| Crystal | Space group | System | Method | Remark | Hole mass (harmonic mean over directions) [m_e] |
|---|---|---|---|---|---|
| Ge2SiN4 | Cc | under 16 GPa | DFT (PBE) | doubtful | 1.301 |
| Ca3Mg3N4 | P2/m | - | DFT (PBEsol) | doubtful | 1.744 |
| CaSO4 (calcium sulphate) | Pmn2_1 | - | PW91 | - | 3.917 |
| YScIn2N4 | Pm | - | r2SCAN meta-GGA | - | 0.646 |